First-principles data

DD-RSH-CAM run on monoclinic ordered CdHgSi0.5Ge0.5Se4 in C2, monoclinic finished: computed band gap = 2.1 eV